Simulation summary

| formula | space group | system | theory | remark | E_form [eV] |
|---|---|---|---|---|---|
| Zn₃Mg₄O₇ | Cm | neutral missing Zn atom (VZn) (site 3 of 3), supercell size: 28 atoms, reference: pure elements | PBE+D3(BJ) | doubtful: it includes the strain energy of another functional's geometry | 4.86 |
| MgNaBO₃ | C2/c | neutral Mg-on-Na antisite (MgNa), supercell size: 36 atoms, reference: pure elements | SCAN | doubtful: it includes the strain energy of another functional's geometry | 2.74 |